First-principles data

Calculations on the reaction SiH4(g) + Cl* → H* + SiH3Cl(g) (exchange with a surface group; the two bonds swap partners) at a surface Si atom on Cl-terminated Si(001)-(2×1) under −3.0% in-plane strain (2.22 nm² cell) with transition-state theory on ωB97M-V//r²SCAN+rVV10 (remark: not checked against measurements) yield a log10 of the gas-surface reaction rate in s⁻¹ per free site at a reactant gas pressure of 1 Torr and 400 °C of -9.8, a log10 of the gas-surface reaction rate in s⁻¹ per free site at a reactant gas pressure of 1 Torr and 600 °C of -6.8, a log10 of the gas-surface reaction rate in s⁻¹ per free site at a reactant gas pressure of 1 Torr and 800 °C of -4.9 and a log10 of the gas-surface reaction rate in s⁻¹ per free site at a reactant gas pressure of 1 Torr and 1000 °C of -3.6.

Calculations on the etch step (*O)2SiF2 + H2(g) → (*O)SiHF2 + *OH (H2 breaking the Si-O back bond; once the site has reacted with 1 HF) on SiO2(101) surface in the α-cristobalite phase with a silanol number of 4.9 OH/nm² (single silanols) (1.63 nm² cell) with transition-state theory on RPBE//r²SCAN+rVV10 (remark: r2SCAN+rVV10 missed its lab check on barriers) yield a log₁₀[r(1 Torr, 25 °C)/s⁻¹] for reaction from the gas phase (r per free site) of -40.0, a log₁₀[r(1 Torr, 250 °C)/s⁻¹] for reaction from the gas phase (r per free site) of -21.5 and a log₁₀[r(1 Torr, 600 °C)/s⁻¹] for reaction from the gas phase (r per free site) of -11.7.